Simulation summary

When a polar o-phase (Pca21) HfO₂ (001) film with 6 layers of metal ions and vacuum on both sides (biaxially strained by +1.5%, positive and negative faces capped with OH⁻ and H⁺ respectively, 1 of each per 27 Å² cell, polar axis [001]) is calculated with r2SCAN+rVV10 (remark: not checked against measurements), the average nearest-neighbour bond length in cation plane 1 starting from the polarisation's positive face is 2.083 Å, the average nearest-neighbour bond length in cation plane 2 starting from the polarisation's positive face is 2.147 Å, the average nearest-neighbour bond length in cation plane 3 starting from the polarisation's positive face is 2.144 Å, the average nearest-neighbour bond length in cation plane 4 starting from the polarisation's positive face is 2.144 Å, the average nearest-neighbour bond length in cation plane 5 starting from the polarisation's positive face is 2.142 Å and the average nearest-neighbour bond length in cation plane 6 starting from the polarisation's positive face is 2.105 Å. We ran r2SCAN+rVV10 on a polar o-phase (Pca21) ZrO₂ (010) film with 4 layers of metal ions and vacuum on both sides (polar c axis, bare surfaces) (remark: not checked against measurements) and found that its mean bond length in cation plane 1 from each surface, averaged over both sides is 2.088 Å and its mean bond length in cation plane 2 from each surface, averaged over both sides is 2.150 Å.